DFT results

Task: estimate the DFT-PBEsol result for Al1 As2 Ga2 P1 (I-4m2) (under biaxial strain of +2% in the (001) plane).
Answer: calculated band gap 0.73 eV

Task: estimate the DFT (LDA) result for C3 Sc4 (R-3m) (remark: doubtful: the gap is so narrow that the bands may be crossed or inverted).
Answer: calculated band gap 0.14 eV

Q: What does DFT-PBEsol give for C1 N3 Nb4 (Pmm2) (at a pressure of 9 GPa)?
A: The calculated band gap is 0.00 eV.

Task: estimate the DFT (r2SCAN) result for Ag2 F5 Li3 (Immm) (under biaxial strain of +0.8% in the (001) plane).
Answer: calculated band gap 1.41 eV

Q: What does WC give for Ga8 Sc1 Ta1 Ti4 (C2/m) (-2% uniaxial deformation along [001])?
A: The calculated band gap is 0.00 eV.

Q: What does PW91 give for ZrSn2SiO8 (P3m1) (on the lattice of TiSn2SiO8)?
A: The calculated band gap is 3.02 eV.

Q: What does DFT-PBE give for Cl6 Cs1 Ge1 Na1 (F-43m) (under biaxial strain of +1.6% in the (110) plane)?
A: The calculated band gap is 1.56 eV.

Q: What does HSEsol give for α-GeSe (Pnma)?
A: The calculated band gap is 1.08 eV.
In the lab, GeSe (Pnma) shows a band gap of 1.08 eV (indirect).

Task: estimate the AM05 result for TaSiCSn (Pmm2) (at 10 GPa).
Answer: calculated band gap 0.00 eV

Q: What does hybrid DFT (HSE06) give for cubic perovskite CaTiO3?
A: The calculated band gap is 3.27 eV.
As measured, CaTiO3 (Pnma) has a band gap of 3.5 eV (approximate value).

Q: What does HSE06@PBE give for Ge1 Hf1 O8 Si2 (P2)?
A: The calculated band gap is 5.60 eV.

Task: estimate the HSE06@PBE result for GaBiO4 (P3121).
Answer: calculated band gap 2.42 eV